Simulation summary

HfMoN$_{2}$ (P-6m2, #187) by PET-OMat-S (machine-learned potential) -> volume 11 Å³ per atom
tetradymite-type Bi$_{2}$SeTe$_{2}$, 2D sheet, 2L by RPBE+D3(BJ) -> theoretical smallest direct gap 0.710 eV [measured: bulk Bi2SeTe2 (R-3m): band gap 0.3 eV]
CoNiSi$_{2}$ (110) surface (Pmm2, #25), 6.6 Å thick film by DFT (PBE) -> net magnetic moment 0.0 μB per atom
CrNbS4, sheet by DFT (PBEsol) -> work function 5.6 eV